DFT results

Crystal & System & Theory & Remark & Result \\
\hline
4H-carborundum & lanthanum incorporated on the carbon sublattice, 2b site, CN = 4 (Si), d$_{avg}$ = 1.88 Å & DFT-r2SCAN & this charge state isn't settled & d$_{min}$(La–Si), q = +5 2.59 Å; magnitude of the La displacement from its lattice site for defect charge +5 0.44 Å; d$_{min}$(La–Si), q = +3 2.49 Å; magnitude of the La displacement from its lattice site for defect charge +3 0.91 Å; d$_{min}$(La–Si), q = +2 2.61 Å; magnitude of the La displacement from its lattice site for defect charge +2 0.66 Å \\
diamond cubic elemental silicon & lanthanum substitutional & DFT-r2SCAN & - & d$_{min}$(La–Si), q = +1 2.80 Å; magnitude of the La displacement from its lattice site for defect charge +1 1.13 Å; d$_{min}$(La–Si), q = 0 2.89 Å; magnitude of the La displacement from its lattice site for defect charge 0 1.09 Å; d$_{min}$(La–Si), q = -1 2.82 Å; magnitude of the La displacement from its lattice site for defect charge -1 1.14 Å \\